Simulation summary

hybrid DFT (HSE06) predicts that Li_Zn in HgZnSe₂ in No. 33 has a (0/1-) charge transition level above the VBM of 0.05 eV and a (0/1-) charge transition level below the CBM of 1.02 eV.

r²SCAN with HSE06 band edges predicts that Pᵢ in anatase titania (remark: further charges may be stable) has a (5+/4+) charge transition level above the VBM of 3.53 eV and a (5+/4+) charge transition level below the CBM of 0.11 eV.

DFT (r2SCAN) predicts that a nearest-neighbor Hᵢ–Al_Hf pair in polar orthorhombic hafnium dioxide in No. 29 has a (0/2-) charge transition level above the VBM of 3.64 eV.

r²SCAN with HSE06 band edges predicts that Zn on Cu's site in stannite Cu2ZnGeSe4 in I-42m has a (1+/0) charge transition level above the VBM of 0.80 eV and a (1+/0) charge transition level below the CBM of 0.01 eV.

hybrid DFT (HSE06) predicts that Znᵢ in CdZn₃Te₄ in No. 215 has a (2+/1+) charge transition level above the VBM of 1.28 eV, a (2+/1+) charge transition level below the CBM of 0.76 eV, a (1+/0) charge transition level above the VBM of 1.57 eV and a (1+/0) charge transition level below the CBM of 0.47 eV.

DFT (r2SCAN) gives a nearest-neighbor V_W–Mo_W pair in 2H-tungsten disulphide in No. 194 (remark: Mo_W–v_W(-3) may not be converged) a (2-/3-) charge transition level above the VBM of 1.15 eV.

DD-RSH-CAM gives V_Se in 2H-tungsten(IV) selenide a (0/1-) charge transition level above the VBM of 1.19 eV and a (0/1-) charge transition level below the CBM of 0.33 eV.

hybrid DFT (HSE06) predicts that Coᵢ in 2H-aluminium nitride has a (3+/2+) charge transition level above the VBM of 0.10 eV, a (3+/2+) charge transition level below the CBM of 5.50 eV, a (2+/1+) charge transition level above the VBM of 1.41 eV, a (2+/1+) charge transition level below the CBM of 4.19 eV, a (1+/0) charge transition level above the VBM of 4.37 eV and a (1+/0) charge transition level below the CBM of 1.23 eV.

r²SCAN with HSE06 band edges gives Oᵢ in Zr₃TiO₈ in No. 121 (remark: further charges may be stable) a (0/2-) charge transition level above the VBM of 2.43 eV and a (0/2-) charge transition level below the CBM of 2.70 eV.

hybrid DFT (HSE06) gives Te_Sb in Ca₂AuSb in No. 225 a (1+/0) charge transition level above the VBM of 0.36 eV and a (1+/0) charge transition level below the CBM of 0.00 eV.

hybrid DFT (HSE06) predicts that S vacancy in CuSbS3 in R-3 (remark: further charges may be stable) has a (2+/1+) charge transition level above the VBM of 0.60 eV, a (2+/1+) charge transition level below the CBM of 0.27 eV, a (1+/0) charge transition level above the VBM of 0.64 eV and a (1+/0) charge transition level below the CBM of 0.23 eV.

hybrid DFT (HSE06) predicts that Sb_Ge in α-germanium monotelluride (remark: further charges may be stable) has a (1+/0) charge transition level above the VBM of 0.73 eV and a (1+/0) charge transition level below the CBM of 0.00 eV.

hybrid DFT (HSE06) gives Sᵢ in CaIn₂S₄ (calcium indium sulfide) in No. 66 a (2+/0) charge transition level above the VBM of 0.96 eV, a (2+/0) charge transition level below the CBM of 2.15 eV, a (0/2-) charge transition level above the VBM of 1.94 eV and a (0/2-) charge transition level below the CBM of 1.17 eV.

hybrid DFT (HSE06) predicts that a nearest-neighbor V_Cu–N_O pair in cuprite dicopper oxide has a (0/1-) charge transition level above the VBM of 0.51 eV and a (0/1-) charge transition level below the CBM of 1.53 eV.

DD-RSH-CAM predicts that S vacancy in IrSiS in P21/c has a (1-/2-) charge transition level above the VBM of 1.31 eV and a (1-/2-) charge transition level below the CBM of 0.31 eV.

r²SCAN with HSE06 band edges predicts that P_Ga in Ca₃Ga₂P₄ in No. 15 (remark: further charges may be stable) has a (2+/0) charge transition level above the VBM of 0.44 eV, a (2+/0) charge transition level below the CBM of 1.24 eV, a (0/2-) charge transition level above the VBM of 1.13 eV and a (0/2-) charge transition level below the CBM of 0.55 eV.

hybrid DFT (HSE06) predicts that Sn on Cu's site in Cu2CdSnTe4 in I-42m (remark: further charges may be stable) has a (1+/0) charge transition level above the VBM of 0.69 eV and a (1+/0) charge transition level below the CBM of 0.02 eV.

PBE0 predicts that a nearest-neighbor Ti_Ga–Be_Ga pair in monoclinic gallia has a (1+/0) charge transition level above the VBM of 1.05 eV and a (0/1-) charge transition level above the VBM of 4.45 eV.

r²SCAN with HSE06 band edges predicts that F_O in TiGeO₄ in No. 14 (crystallographic site 4e, x/a = 0.16, y/b = 0.19, z/c = 0.36) (remark: further charges may be stable) has a (1+/0) charge transition level above the VBM of 2.92 eV and a (1+/0) charge transition level below the CBM of 0.30 eV.

hybrid DFT (HSE06) predicts that Ni_Ga in Bi₂₅GaO₃₉ in No. 1 has a (2+/1+) charge transition level above the VBM of 0.26 eV, a (2+/1+) charge transition level below the CBM of 3.16 eV, a (1+/0) charge transition level above the VBM of 0.33 eV, a (1+/0) charge transition level below the CBM of 3.10 eV, a (0/1-) charge transition level above the VBM of 1.56 eV and a (0/1-) charge transition level below the CBM of 1.87 eV.

hybrid DFT (HSE06) gives V_O in LaCuOS (lanthanum copper oxysulfide) in No. 129 (remark: further charges may be stable) a (2+/1+) charge transition level above the VBM of 1.22 eV, a (2+/1+) charge transition level below the CBM of 1.67 eV, a (1+/0) charge transition level above the VBM of 2.13 eV and a (1+/0) charge transition level below the CBM of 0.76 eV.

r²SCAN+rVV10 with HSE06 band edges gives F_S in Cs₃Pr₂PmS₆ in No. 12 (on the 4i (0.23, 0, 0.69) site) (remark: 4f levels left out) a (1+/0) charge transition level above the VBM of 2.96 eV and a (1+/0) charge transition level below the CBM of 0.04 eV.

DD-RSH-CAM gives V_F in AgC₆F₅ ((pentafluorophenyl)silver(I)) in No. 63 (Wyckoff site 8g, x = 0.24, y = 0.16, z = 0.25) (remark: further charges may be stable) a (1+/0) charge transition level above the VBM of 0.57 eV, a (1+/0) charge transition level below the CBM of 5.26 eV, a (0/1-) charge transition level above the VBM of 4.31 eV and a (0/1-) charge transition level below the CBM of 1.53 eV.

hybrid DFT (HSE06) gives F on S's site in Ac3Si2S8I in C2/c (site 8f at 0.07 0.15 0.54) a (1+/1-) charge transition level above the VBM of 2.82 eV and a (1+/1-) charge transition level below the CBM of 1.18 eV.